Computed values

| crystal | space group | system | theory | remark | result | experiment |
|---|---|---|---|---|---|---|
| rhombohedral Al1 Cd2 Nb1 S6 | R3 | under biaxial strain of +1.5% in the (11-20) plane, other dimensions fixed | DFT-PBE | doubtful | mh* (harmonic average over directions) 0.415 m_e | - |
| NiO | R-3m | - | DFT-PBEsol | doubtful | mh* (harmonic average over directions) 0.860 m_e | NiO (rocksalt, Fm-3m): hole mass 6 m_e |
| Sc4In3N7 | R3m | - | DFT-PBEsol | - | mh* (harmonic average over directions) 0.427 m_e | - |
| hexagonal B1 Ga1 P2 | P-6m2 | - | rVV10 | doubtful | mh* (harmonic average over directions) 0.636 m_e | - |
| tetragonal Hf1 O4 Sn1 | I4₁/a | at p = 12 GPa | DFT-PBEsol | - | mh* (harmonic average over directions) 1.768 m_e | - |
| rhombohedral ordered Mg₀.₅Hg₀.₅S | R3m | - | PBE+D3 | - | mh* (harmonic average over directions) 0.299 m_e; G_Hill 14.56 GPa; VRH Young's modulus 40.37 GPa; elastic tensor component C11 84.83 GPa; elastic tensor component C12 50.85 GPa | - |
| tetragonal Ba3 Hf2 O9 Zr1 | P4/mmm | +3% uniaxial deformation along [001], cell otherwise fixed | revPBE | doubtful | mh* (harmonic average over directions) 1.221 m_e | - |
| orthorhombic ordered Sn₀.₅Si₀.₅SeF | Pmn2₁ | - | GLLB-SC | - | mh* (harmonic average over directions) 1.213 m_e | - |
| cubic sodium hexafluorogallate | Fm-3m | - | DFT-r2SCAN | doubtful | mh* (harmonic average over directions) 3.244 m_e | - |
| orthorhombic ordered Hf₀.₅Zr₀.₅SiO₄ | C222 | - | DFT-PBEsol | doubtful | mh* (harmonic average over directions) 5.355 m_e | - |
| SnGeSiN4 | Pm | +0.5% uniaxial strain along [100] | PBE+D3(BJ) | doubtful | mh* (harmonic average over directions) 3.020 m_e | - |
| tetragonal O6 Pb1 Sn2 Sr1 | I-42m | - | RPBE | - | mh* (harmonic average over directions) 1.562 m_e | - |